{"compound": "Sc3Te4", "space_group": "No. 166", "method": "r²SCAN+rVV10", "ΔE_f [eV atom⁻¹]": -1.35}
{"compound": "CaCu2O4", "space_group": "No. 88", "method": "the study of doping limits (r²SCAN, against HSE06's band edges)", "depth of the n-type pinning level below the bottom of the conduction band [eV]": -1.55, "p-type doping limit above the VBM [eV]": 0.57}
{"compound": "LiPdAl2", "space_group": "No. 225", "method": "r2SCAN", "crystallographic density D_x [g cm⁻³]": 4.99, "formation energy with respect to competing phases [meV atom⁻¹]": -24, "cohesive energy E_c [eV atom⁻¹]": 3.87, "density of states at the Fermi energy [per eV per atom]": 0.22}
{"compound": "BiP5", "space_group": "No. 36", "method": "r²SCAN+rVV10", "bulk modulus K [GPa]": 28}
{"compound": "MgZrN2", "space_group": "R-3m", "system": "(10-14) surface", "method": "HSE06, as a correction to r²SCAN+rVV10", "IP (HSE06, most stable facet) [eV]": 4.70, "electron affinity χ calculated with HSE06 [eV]": 2.67}
{"compound": "Co3Al2B2", "space_group": "Cmmm", "method": "r2SCAN", "net magnetization [μB/atom]": 0.32}
{"compound": "In2SnTe", "space_group": "No. 122", "method": "r²SCANh", "net magnetization [μB/atom]": 0.00}
{"compound": "CaLa2S4", "space_group": "I-42d", "system": "(100) surface", "method": "r²SCAN+rVV10", "remark": "may be polar", "E_surf [J/m²]": 1.18}
{"compound": "NZP-type RbZr2(AsO4)3", "method": "r2SCAN", "self-trapping energy for holes [eV]": 0.886, "depth of the hole polaron level [eV]": 2.52}
{"compound": "Sc2AsS", "space_group": "R-3m", "system": "(10-14) surface", "method": "LDA", "WF [eV]": 3.64}
{"compound": "Ho5V2O12(10-1) slab", "space_group": "No. 12", "system": "against: Si", "method": "r²SCAN+rVV10", "remark": "the crystal distorts in a learned potential; 4f levels left out", "semilocal ionization energy [eV]": 3.67, "semi-local DFT electron affinity (EA) [eV]": 2.84}
{"compound": "ZnAlPSe", "space_group": "No. 160", "system": "substitutional silicon on the phosphorus site (SiP)", "method": "the study of a defect (r²SCAN, against HSE06's band edges, with one trapped carrier's self-interaction removed)", "formation energy of the defect with the Fermi level at mid-gap, under growth conditions that favour it [eV]": 0.95}